Calculations on Ni at the Σ9 (114)[1-10] symmetric tilt grain boundary in fcc Rh (substituting for Rh 1.1 Å from the boundary plane, one solute atom per 1.23 nm²) with r²SCAN (remark: this method missed its lab check) yield a solute binding energy relative to a substitutional site in bulk Rh, negative if bound of -0.07 eV.